First-principles data

a cubic AlAs(110)/tetragonal ZnSnP<sub>2</sub>(110) stack was studied in HSE06 (remark: not checked against measurements), where its VBO (AlAs − ZnSnP<sub>2</sub>) equals -0.16 eV and its CBO (AlAs − ZnSnP<sub>2</sub>) equals 0.10 eV.
a tetragonal ZnGeAs<sub>2</sub>(110)/tetragonal CuInSe<sub>2</sub>(110) stack was studied in r2SCAN+rVV10 (remark: not checked against measurements), where its VBO (ZnGeAs<sub>2</sub> − CuInSe<sub>2</sub>) equals 0.04 eV and its CBO (ZnGeAs<sub>2</sub> − CuInSe<sub>2</sub>) equals 0.62 eV.
Cmcm CsCuO(100) on Immm K2PtS2(001) was studied in r2SCAN+rVV10 with HSE06 band edges, where its VBO (CsCuO − K<sub>2</sub>PtS<sub>2</sub>) equals -0.09 eV and its CBO (CsCuO − K<sub>2</sub>PtS<sub>2</sub>) equals -0.31 eV.
Within r2SCAN+rVV10 with HSE06 band edges, I4/mmm Ca4As2O(001) on Fm-3m CaF2(111) is found to have a VBO (Ca<sub>4</sub>As<sub>2</sub>O − CaF<sub>2</sub>) of 6.14 eV and a CBO (Ca<sub>4</sub>As<sub>2</sub>O − CaF<sub>2</sub>) of -1.50 eV.
a cubic BeTe(110)/tetragonal ZnSiAs<sub>2</sub>(110) stack was studied in HSE06 (remark: not checked against measurements), where its VBO (BeTe − ZnSiAs<sub>2</sub>) equals -0.04 eV and its CBO (BeTe − ZnSiAs<sub>2</sub>) equals 0.65 eV.
a trigonal Mg<sub>4</sub>Ta<sub>2</sub>O<sub>9</sub>(0001)/cubic ZnTe(111)B stack was studied in r2SCAN+rVV10 with HSE06 band edges, where its VBO (Mg<sub>4</sub>Ta<sub>2</sub>O<sub>9</sub> − ZnTe) equals -2.51 eV and its CBO (Mg<sub>4</sub>Ta<sub>2</sub>O<sub>9</sub> − ZnTe) equals 1.35 eV.
a cubic AlP(110)/tetragonal CuAlSe<sub>2</sub>(110) stack was studied in r2SCAN+rVV10 with dielectric-dependent hybrid r2SCAN band edges, where its VBO (AlP − CuAlSe<sub>2</sub>) equals -0.45 eV.
a hexagonal ZnO(10-10)/hexagonal MoTe<sub>2</sub>(0001) stack was studied in r2SCAN+rVV10 with HSE06 band edges, where its VBO (ZnO − MoTe<sub>2</sub>) equals -1.60 eV and its CBO (ZnO − MoTe<sub>2</sub>) equals -0.28 eV.
Within r2SCAN+rVV10 with HSE06 band edges, a trigonal ZrSe<sub>2</sub>(0001)/tetragonal CoF<sub>2</sub>(100) stack is found to have a VBO (ZrSe<sub>2</sub> − CoF<sub>2</sub>) of 2.00 eV and a CBO (ZrSe<sub>2</sub> − CoF<sub>2</sub>) of -2.12 eV.
Within r2SCAN+rVV10 with HSE06 band edges, an orthorhombic GeAsSe(001)/cubic Y<sub>2</sub>O<sub>3</sub>(110) stack is found to have a VBO (GeAsSe − Y<sub>2</sub>O<sub>3</sub>) of 0.44 eV and a CBO (GeAsSe − Y<sub>2</sub>O<sub>3</sub>) of -2.97 eV.
Within r2SCAN+rVV10 with HSE06 band edges, a tetragonal CdGeAs<sub>2</sub>(101)/tetragonal AgInSe<sub>2</sub>(101) stack, fit 2 (remark: this method missed its lab check) is found to have a VBO (CdGeAs<sub>2</sub> − AgInSe<sub>2</sub>) of 0.85 eV and a CBO (CdGeAs<sub>2</sub> − AgInSe<sub>2</sub>) of 0.42 eV.
Within r2SCAN+rVV10 with HSE06 band edges, Pmc21 AlInN2(010) [wurtzite (10-10)] on Fm-3m Cs2GeF6(111) is found to have a VBO (AlInN<sub>2</sub> − Cs<sub>2</sub>GeF<sub>6</sub>) of 5.26 eV and a CBO (AlInN<sub>2</sub> − Cs<sub>2</sub>GeF<sub>6</sub>) of -1.02 eV.
a tetragonal CuGaTe<sub>2</sub>(110)/monoclinic As<sub>2</sub>Se<sub>3</sub>(010) stack was studied in r2SCAN+rVV10 with HSE06 band edges, where its VBO (CuGaTe<sub>2</sub> − As<sub>2</sub>Se<sub>3</sub>) equals 0.95 eV and its CBO (CuGaTe<sub>2</sub> − As<sub>2</sub>Se<sub>3</sub>) equals 0.19 eV.
Within r2SCAN+rVV10 with HSE06 band edges, a cubic AlSb(110)/cubic CdSe(110) stack, fit 2 (remark: this method missed its lab check) is found to have a VBO (AlSb − CdSe) of 1.11 eV and a CBO (AlSb − CdSe) of 1.27 eV.
a tetragonal Ga<sub>2</sub>AsP(100) [zincblende (110)]/orthorhombic MoO<sub>3</sub>(100) stack was studied in r2SCAN+rVV10 with HSE06 band edges, where its VBO (Ga<sub>2</sub>AsP − MoO<sub>3</sub>) equals 2.94 eV and its CBO (Ga<sub>2</sub>AsP − MoO<sub>3</sub>) equals 1.50 eV.
Fm-3m K2PdCl6(111) on Cm InGa3N4(010) [wurtzite (11-20)] was studied in r2SCAN+rVV10 with HSE06 band edges, where its VBO (K<sub>2</sub>PdCl<sub>6</sub> − InGa<sub>3</sub>N<sub>4</sub>) equals -1.03 eV and its CBO (K<sub>2</sub>PdCl<sub>6</sub> − InGa<sub>3</sub>N<sub>4</sub>) equals -1.08 eV.